GaIn<sub>4</sub>AsSb<sub>4</sub> (Imm2, No. 44) was studied in PET-MAD-S 1.6 (machine-learned potential), where its elastic Debye temperature equals 212.9 K.
MoZr<sub>2</sub>Ge<sub>6</sub> (C222, No. 21) was studied in PBEsol, where its elastic Debye temperature equals 465.4 K.
Within PET-OMat-S (machine-learned potential), Mg2Ag3PdZn2 (Fmmm) is found to have an elastic Debye temperature of 213.2 K.
Within PET-OMat-S (machine-learned potential), PtPd<sub>3</sub>Co<sub>4</sub> (Cm, No. 8) is found to have an elastic Debye temperature of 328.4 K.
Within MACE-MPA-0 (machine-learned potential), Zn<sub>6</sub>HgCdSe<sub>8</sub> (Cm, No. 8) is found to have an elastic Debye temperature of 220.4 K.
Within PET-OMat-S (machine-learned potential), Pt<sub>4</sub>RhCr (Cm, No. 8) is found to have an elastic Debye temperature of 279.1 K.
Sc4PS2 (Cmcm) was studied in MACE-MPA-0 (machine-learned potential), where its elastic Debye temperature equals 456.7 K.
Sn<sub>3</sub>Ni<sub>3</sub>Au (Cm, No. 8) was studied in PBEsol, where its elastic Debye temperature equals 259.7 K.
Ti<sub>8</sub>C<sub>3</sub>N<sub>2</sub> (C2/m, No. 12) was studied in PBEsol, where its elastic Debye temperature equals 718.3 K.
Within PBEsol, WMoBa<sub>6</sub>O<sub>12</sub> (R-3, No. 148) is found to have an elastic Debye temperature of 250.5 K.
Al<sub>7</sub>P<sub>4</sub>As<sub>3</sub> (R3, No. 146) was studied in r2SCAN, where its elastic Debye temperature equals 484.2 K.
Within PBEsol, GaRu<sub>2</sub>W (P4/mmm, No. 123) is found to have an elastic Debye temperature of 403.1 K.
Within PET-OMat-S (machine-learned potential), CoSiGe (F-43m, No. 216) is found to have an elastic Debye temperature of 405.4 K.
KZrSe2F (P21/m) was studied in PBEsol, where its elastic Debye temperature equals 210.0 K.
Within PET-OMat-S (machine-learned potential), Hg4S3Te (Pmn21) is found to have an elastic Debye temperature of 148.9 K.
InAgTeSe (I2<sub>1</sub>2<sub>1</sub>2<sub>1</sub>, No. 24) was studied in SOGGA, where its elastic Debye temperature equals 164.0 K.